Computed values

According to HSE06 on r2SCAN geometries, an O atom (bonded to 1 In, 1 Ga and 2 Zn; 2.85 Å from the defect) at interstitial H (charge -1; as a hydroxyl; nearest metals Zn at 2.4 Å, Zn at 2.5 Å, In at 2.6 Å, Zn at 3.0 Å and Ga at 3.4 Å) in InGaZnO₄ (amorphous) (remark: such values missed their lab check; a learned potential made the glass; metals trap two of the electrons, and in HSE06 such forms are almost never as stable as charge +1) has a quadrupole coupling C_Q of ¹⁷O of -2.59 MHz.